Computed values

low-density a-InGaZnO4 (5.24 g/cm³) with interstitial H, independent structural model 5 with 168 atoms by HSE06 + transition-state theory with r2SCAN prefactors (remark: a learned potential made the glass; the activation energy is too high, to judge by measurements) -> log10 of the effective defect diffusivity in cm²/s at 100 °C, Fermi level at the conduction band minimum, including trapping at charge -1 -15.7, log10 of the effective defect diffusivity in cm²/s at 200 °C, Fermi level at the conduction band minimum, including trapping at charge -1 -12.8, log10 of the effective defect diffusivity in cm²/s at 300 °C, Fermi level at the conduction band minimum, including trapping at charge -1 -11.0, log10 of the effective defect diffusivity in cm²/s at 400 °C, Fermi level at the conduction band minimum, including trapping at charge -1 -9.7
V_O in a-In-Ga-Zn-O (In:Ga:Zn = 1:2:1), independent structural model 7 with 171 atoms by HISS + transition-state theory with r2SCAN prefactors (remark: a learned potential made the glass; not checked against measurements) -> log10 D (cm²/s) at 100 °C, q = +2 -28.7, log10 D (cm²/s) at 200 °C, q = +2 -22.8, log10 D (cm²/s) at 300 °C, q = +2 -18.9, log10 D (cm²/s) at 400 °C, q = +2 -16.2
hydrogen interstitial (H_i) in a-In-Ga-Zn-O with In:Ga:Zn = 1:1:2, independent structural model 1 with 162 atoms by HSE06 (relaxed in HSE06) + transition-state theory with r2SCAN prefactors (remark: a learned potential made the glass; the activation energy is too high, to judge by measurements) -> log10 D (cm²/s) at 100 °C, q = +1 -17.9, log10 D (cm²/s) at 200 °C, q = +1 -14.4, log10 D (cm²/s) at 300 °C, q = +1 -12.2, log10 D (cm²/s) at 400 °C, q = +1 -10.7
hydrogen interstitial (H_i) in a-In-Ga-Zn-O with In:Ga:Zn = 1:1:4, independent structural model 1 with 156 atoms by HSE06 + transition-state theory with r2SCAN prefactors (remark: a learned potential made the glass; the activation energy is too high, to judge by measurements) -> log10 D (cm²/s) at 100 °C, q = +1 -16.0, log10 D (cm²/s) at 200 °C, q = +1 -12.9, log10 D (cm²/s) at 300 °C, q = +1 -10.9, log10 D (cm²/s) at 400 °C, q = +1 -9.4
V_O in a-In-Ga-Zn-O (In:Ga:Zn = 5:1:3), independent structural model 3 with 168 atoms by DD-PBE0 + transition-state theory with r2SCAN prefactors (remark: a learned potential made the glass; not checked against measurements) -> log10 D (cm²/s) at 100 °C, q = +2 -22.2, log10 D (cm²/s) at 200 °C, q = +2 -17.5, log10 D (cm²/s) at 300 °C, q = +2 -14.5, log10 D (cm²/s) at 400 °C, q = +2 -12.4
hydrogen interstitial (H_i) in amorphous In-Zn oxide with In:Zn = 1:2, independent structural model 3 with 156 atoms by HSE06 (relaxed in HSE06) + transition-state theory with r2SCAN prefactors (remark: a learned potential made the glass; the activation energy is too high, to judge by measurements) -> log10 D (cm²/s) at 100 °C, q = +1 -20.0, log10 D (cm²/s) at 200 °C, q = +1 -15.9, log10 D (cm²/s) at 300 °C, q = +1 -13.2, log10 D (cm²/s) at 400 °C, q = +1 -11.2
an O vacancy in amorphous In-Ga-Zn oxide (In:Ga:Zn = 3:2:1), 174-atom sample no. 5 by HISS + transition-state theory with r2SCAN prefactors (remark: a learned potential made the glass; not checked against measurements) -> log10 of the effective defect diffusivity in cm²/s at 100 °C, Fermi level at the conduction band minimum, including trapping at charge 0 -25.8, log10 of the effective defect diffusivity in cm²/s at 200 °C, Fermi level at the conduction band minimum, including trapping at charge 0 -20.5, log10 of the effective defect diffusivity in cm²/s at 300 °C, Fermi level at the conduction band minimum, including trapping at charge 0 -17.0, log10 of the effective defect diffusivity in cm²/s at 400 °C, Fermi level at the conduction band minimum, including trapping at charge 0 -14.6
hydrogen interstitial (H_i) in amorphous Ga-Zn oxide with Ga:Zn = 1:1, independent structural model 6 with 162 atoms by HSE06 + transition-state theory with r2SCAN prefactors (remark: a learned potential made the glass; the activation energy is too high, to judge by measurements) -> log10 of the effective defect diffusivity in cm²/s at 100 °C, Fermi level at the conduction band minimum, including trapping at charge -1 -17.8, log10 of the effective defect diffusivity in cm²/s at 200 °C, Fermi level at the conduction band minimum, including trapping at charge -1 -14.5, log10 of the effective defect diffusivity in cm²/s at 300 °C, Fermi level at the conduction band minimum, including trapping at charge -1 -12.3, log10 of the effective defect diffusivity in cm²/s at 400 °C, Fermi level at the conduction band minimum, including trapping at charge -1 -10.8
O-vacancy defect in an a-In-Ga-O film composition of In:Ga = 2:1 (atomic), independent structural model 3 with 180 atoms by HSE06 + transition-state theory with r2SCAN prefactors (remark: a learned potential made the glass; not checked against measurements) -> log10 of the effective defect diffusivity in cm²/s at 200 °C, Fermi level at the conduction band minimum, including trapping at charge 0 -13.7, log10 of the effective defect diffusivity in cm²/s at 300 °C, Fermi level at the conduction band minimum, including trapping at charge 0 -11.3, log10 of the effective defect diffusivity in cm²/s at 400 °C, Fermi level at the conduction band minimum, including trapping at charge 0 -9.6
V_O in a-In-Ga-Zn-O (In:Ga:Zn = 4:1:1), independent structural model 2 with 174 atoms by DD-PBE0 + transition-state theory with r2SCAN prefactors (remark: a learned potential made the glass; not checked against measurements; the highest saddle's energy is only estimated; corrected for the glass's own relaxation) -> log10 D (cm²/s) at 100 °C, q = +2 -21.7, log10 D (cm²/s) at 200 °C, q = +2 -17.4, log10 D (cm²/s) at 300 °C, q = +2 -14.7, log10 D (cm²/s) at 400 °C, q = +2 -12.8
O-vacancy defect in an a-Ga-Zn-O film composition of Ga:Zn = 1:5 (atomic), mean value over samples by DD-PBE0 + transition-state theory with r2SCAN prefactors (remark: a learned potential made the glass; not checked against measurements) -> log10 of the effective defect diffusivity in cm²/s at 100 °C, Fermi level at the conduction band minimum, including trapping at charge 0 -35.6, log10 of the effective defect diffusivity in cm²/s at 200 °C, Fermi level at the conduction band minimum, including trapping at charge 0 -28.3, log10 of the effective defect diffusivity in cm²/s at 300 °C, Fermi level at the conduction band minimum, including trapping at charge 0 -23.5, log10 of the effective defect diffusivity in cm²/s at 400 °C, Fermi level at the conduction band minimum, including trapping at charge 0 -20.1
hydrogen interstitial (H_i) in amorphous Ga-Zn oxide with Ga:Zn = 1:2, independent structural model 1 with 156 atoms by HISS + transition-state theory with r2SCAN prefactors (remark: a learned potential made the glass; the activation energy is too high, to judge by measurements) -> log10 D (cm²/s) at 100 °C, q = +1 -18.8, log10 D (cm²/s) at 200 °C, q = +1 -15.3, log10 D (cm²/s) at 300 °C, q = +1 -12.9, log10 D (cm²/s) at 400 °C, q = +1 -11.3
interstitial H in amorphous In-Zn oxide (In:Zn = 5:1), 174-atom sample no. 6 by r2SCAN + transition-state theory (remark: a learned potential made the glass; the activation energy is too high, to judge by measurements) -> log10 D (cm²/s) at 100 °C, q = +1 -18.6, log10 D (cm²/s) at 200 °C, q = +1 -14.9, log10 D (cm²/s) at 300 °C, q = +1 -12.5, log10 D (cm²/s) at 400 °C, q = +1 -10.7
V_O in a-In-Ga-Zn-O (In:Ga:Zn = 1:4:1), independent structural model 6 with 174 atoms by HSE06 (relaxed in HSE06) + transition-state theory with r2SCAN prefactors (remark: a learned potential made the glass; not checked against measurements; the highest saddle's energy is only estimated) -> log10 of the effective defect diffusivity in cm²/s at 100 °C, Fermi level at the conduction band minimum, including trapping at charge 0 -32.0, log10 of the effective defect diffusivity in cm²/s at 200 °C, Fermi level at the conduction band minimum, including trapping at charge 0 -25.5, log10 of the effective defect diffusivity in cm²/s at 300 °C, Fermi level at the conduction band minimum, including trapping at charge 0 -21.2, log10 of the effective defect diffusivity in cm²/s at 400 °C, Fermi level at the conduction band minimum, including trapping at charge 0 -18.2